Computed values

[r2SCAN+rVV10] antipolar o-ZrO₂ (Pbca) with 12.5% of cation sites occupied by Al and 6.25% by W, cell and ions relaxed to zero stress, single Zr₂₆Al₄W₂O₆₄ SQS cell (remark: not checked against measurements): energy difference from the monoclinic phase, E − E_monoclinic = 82.5 meV per formula unit
[GGA-PBEsol] antipolar orthorhombic (Pbca) Hf0.5Zr0.5O2 with Ga on 9.38% of the cation sites and P on 9.38% of the cation sites, stress-free, one quasi-random Hf13Zr13Ga3P3O64 cell (remark: not checked against measurements): energy difference from the monoclinic phase, E − E_monoclinic = 158.4 meV per formula unit